Calculated properties

Crystal	Space group	Case	Theory	Remark	γ_surf [J m-2]
RhPt2Ga2	P-3m1	(11-20) surface, 8.2 Å film	r2SCAN+SOC	-	1.6
La2Ir2Ni	Immm	(100) surface, 4.3 Å film	r2SCAN+rVV10	-	1.4
intermetallic La3Rh2CuIn3(10-10) surface	P-62m, #189	13.0 Å film	GGA-PBEsol	-	1.1
calcium platinum hydride (CaPtH4)	Immm, #71	(110) surface plane, 12.0 Å film	GGA-PBEsol	-	0.4
vanadium tungsten molybdenum germanide (VWMoGe6)	Fmm2, #42	(100) surface plane, 4.6 Å film	r2SCAN+rVV10	doubtful: it includes the strain energy of another functional's geometry	1.8
intermetallic CaAuAl2(001) surface	Cmcm, #63	14.0 Å film	TM	doubtful: it includes the strain energy of another functional's geometry	1.5
B2NP(110) surface	Pmc2_1, #26	12.5 Å film	GGA-PBEsol	-	0.6
intermetallic Ti4CuZn(110) surface	P4/mmm, #123	8.2 Å film	optPBE-vdW	doubtful: it includes the strain energy of another functional's geometry	2.0
lanthanum carbide (LaC8)	P6/mmm, #191	(10-11) surface plane, 9.5 Å film	HISS+SOC	doubtful: it includes the strain energy of another functional's geometry	1.7
intermetallic BaPd2Au(10-10) surface	R-3m, #166	6.7 Å film	r2SCAN+SOC	-	1.1
intermetallic VMo2(001) surface	I4/mmm, #139	4.6 Å film	r²SCAN	-	3.6
TiRb2Br4I2(001) surface	C2/m, #12	12.4 Å film	DFT-LDA	doubtful: it includes the strain energy of another functional's geometry	0.1
MnGe4Se5	I4	(110) surface, 12.3 Å film	DFT-LDA	doubtful: it includes the strain energy of another functional's geometry	0.4
ZrNiB4	Cmmm	(110) surface, 11.2 Å film	r²SCAN	-	3.2
Y2GeSb	Cmcm	(001) surface, 8.2 Å film	DFT-LDA	doubtful: it includes the strain energy of another functional's geometry	1.2
iron zirconium silicide (Fe2Zr3Si4)	C2/m, #12	(010) surface plane, 5.8 Å film	GGA-PBEsol	-	2.4